According to vdW-DF2, As_Ge (next to 4 Sn) in Ge7Sn5 (P3, no. 143) (1 of 21 replaced) has a mean density of states in a window of roughly ±0.4 eV centred on E_F of 0.203 states/eV per atom.
According to r2SCAN, Au substituting for V in VCo3 (Pm-3m) (1 in 8) has a mean density of states in a window of roughly ±0.4 eV centred on E_F of 1.048 states/eV per atom.
According to MS0, AuSi2SrZn (I-4m2, no. 119) has a mean density of states in a window of roughly ±0.4 eV centred on E_F of 0.218 states/eV per atom.
According to LDA, D022 Al3V (I4/mmm, no. 139) has a mean density of states in a window of roughly ±0.4 eV centred on E_F of 0.305 states/eV per atom.